Calculated properties

1. LiLuBr2Cl2 in No. 13, gap: HSE06, wavelength: 589, thickness: 500: r2SCAN+rVV10 with independent particles and HSE06's gap, where absorption reaches 1 per μm (remark: by direct transitions alone, 0.21 eV above the indirect gap) E(α = 1 μm⁻¹) 5.36 eV
2. YBiO2I2 in No. 99, gap: HSE06, wavelength: 775, thickness: 500: r2SCAN with independent particles and HSE06's gap, where absorption reaches 1 per μm (remark: by direct transitions alone, 0.49 eV above the indirect gap) E(α = 1 μm⁻¹) 3.13 eV
3. BaHfSe3 in No. 62, gap: G0W0, wavelength: 589, thickness: 500: r2SCAN+rVV10 with independent particles and G0W0's gap, where absorption reaches 1 per μm (remark: 0.55 eV above the gap) E(α = 1 μm⁻¹) 1.99 eV
4. vacancy-ordered double perovskite Rb2HfBr6, gap: HSE06, wavelength: 589, thickness: 500: r2SCAN+rVV10 with independent particles and HSE06's gap, where absorption reaches 1 per μm E(α = 1 μm⁻¹) 4.41 eV
5. LaCuS2 in P21/c, gap: HSE06, wavelength: 589, thickness: 500: r2SCAN with independent particles and HSE06's gap, where absorption reaches 1 per μm E(α = 1 μm⁻¹) 2.28 eV
6. LaAl(BO3)2 in No. 148, gap: HSE06, wavelength: 589, thickness: 500: r2SCAN with independent particles and HSE06's gap, where absorption reaches 1 per μm (remark: by direct transitions alone, 0.08 eV above the indirect gap) E(α = 1 μm⁻¹) 7.17 eV
7. BaAl2Se4 in No. 97, gap: HSE06, wavelength: 589, thickness: 500: r2SCAN+rVV10 with independent particles and HSE06's gap, where absorption reaches 1 per μm (remark: by direct transitions alone, 0.12 eV above the indirect gap) E(α = 1 μm⁻¹) 4.26 eV
8. HfONH in No. 62, gap: HSE06, wavelength: 589, thickness: 500: r2SCAN+D4 with independent particles and HSE06's gap, where absorption reaches 1 per μm (remark: by direct transitions alone, 0.22 eV above the indirect gap) E(α = 1 μm⁻¹) 4.56 eV
9. scheelite SrWO4 in No. 88, gap: HSE06, wavelength: 589, thickness: 500: r2SCAN with independent particles and HSE06's gap, where absorption reaches 1 per μm E(α = 1 μm⁻¹) 6.23 eV
10. CdAs2 in No. 33, gap: HSE06, wavelength: 589, thickness: 500: r2SCAN+rVV10 with independent particles and HSE06's gap, where absorption reaches 1 per μm E(α = 1 μm⁻¹) 1.74 eV
11. ordered Cs0.5Rb0.5H in No. 166, gap: HSE06, wavelength: 589, thickness: 500: r2SCAN+rVV10 with independent particles and HSE06's gap, where absorption reaches 1 per μm (remark: by direct transitions alone, 0.05 eV above the indirect gap) E(α = 1 μm⁻¹) 3.46 eV
12. BaPb(CO3)2 in No. 6, gap: HSE06, wavelength: 589, thickness: 500: r2SCAN+rVV10 with independent particles and HSE06's gap, where absorption reaches 1 per μm (remark: by direct transitions alone, 0.74 eV above the indirect gap) E(α = 1 μm⁻¹) 5.93 eV
13. Sr2AsI in No. 166, gap: own, wavelength: 450, thickness: 500: r2SCAN with independent particles and r2SCAN's gap, where absorption reaches 1 per μm (remark: by direct transitions alone, 0.14 eV above the indirect gap) E(α = 1 μm⁻¹) 1.98 eV
14. K2Tl4(CO3)3 in No. 8, gap: HSE06, wavelength: 589, thickness: 500: r2SCAN with independent particles and HSE06's gap, where absorption reaches 1 per μm (remark: by direct transitions alone, 0.14 eV above the indirect gap) E(α = 1 μm⁻¹) 4.46 eV
15. Na5VO4(SO4) in No. 4, gap: HSE06, wavelength: 589, thickness: 500: r2SCAN with independent particles and HSE06's gap, where absorption reaches 1 per μm E(α = 1 μm⁻¹) 5.90 eV
16. vacancy-ordered double perovskite Rb2SnCl6 in No. 225, gap: HSE06, wavelength: 589, thickness: 500: r2SCAN with independent particles and HSE06's gap, where absorption reaches 1 per μm (remark: 0.49 eV above the gap) E(α = 1 μm⁻¹) 4.37 eV